DFT results

Compound	Symmetry	Theory	a-axis lattice constant [angstrom]	Cell parameter along the c axis [angstrom]
In3GaSe3S	P3m1	r2SCAN+D3(BJ)	3.914	16.57